Computed values

Crystal & Symmetry & Theory & Hydrostatic pressure coefficient of the energy gap [meV/GPa] & Calculated ∂E$_g$/∂(ln V) [eV] & Calculated V(∂E$_g$^dir/∂V) [eV] & K [GPa] \\
\hline
rhombohedral BaZn$_3$V$_2$O$_{10}$H$_2$ & R$\bar{3}$m, No. 166 & r2SCAN meta-GGA & -29.1 & 2.95 & 3.04 & 101 \\